Simulation summary

* monoclinic HfO2 (P21/c), fluorine dopant on an oxygen site neighboring a carbon dopant on an oxygen site (F_O–C_O), most stable geometry for each charge state: DD-r²SCAN (remark: the pair may not be bound; the supercell may bias an open shell's anisotropy; not checked against measurements) slope of the formation energy with tensile biaxial strain in the (001) plane (charge +4, Fermi level at the valence band top) -59 meV/%, slope of the formation energy with tensile strain under uniaxial stress along [100] (charge +4, Fermi level at the valence band top) 95 meV/%
* D019 MoIr3: r2SCAN (remark: not checked against measurements) share of the Fermi surface area (open sheets) 61 %, share of the Fermi surface area (closed hole pockets) 21 %, share of the Fermi surface area (closed electron pockets) 17 %
* alpha-quartz SiO2 (P3221), oxygen self-interstitial neighboring an oxygen self-interstitial (O_i–O_i), charge -2, C1 symmetry, atom: one of the defect's two O, with 1 O and 1 Si as neighbours: r2SCAN (remark: further local modes may be missing) single-atom (Einstein) wavenumber (stiffest axis, with all other atoms held) 719 cm-1, single-atom (Einstein) wavenumber (middle axis, with all other atoms held) 585 cm-1, single-atom (Einstein) wavenumber (softest axis, with all other atoms held) 355 cm-1
* Mo(110)-(2×1) with 0.5 ML of O in threefold hollow sites, N atom (in C3H3N2; bonded to H and 2 C) of reacted imidazole (split into C3H3N2 (on Mo) and H (on Mo)), adsorbed at a surface density of 0.89 × 10¹⁴ per cm²: r²SCAN on r²SCAN+rVV10 geometries (remark: other products may be lower) Bader charge of N (ground state) -1.36 e, Bader charge of N (with the core hole, counting its charge) -1.28 e, adsorbate's gain of Bader electrons with the core hole (which overstates the charge transfer) 0.64